- YTeBr (Pmmn), +2% biaxial strain in the (001) plane: PET-MAD-S 1.6+D3(BJ) (machine-learned potential) average volume per atom 35.7 Å3/atom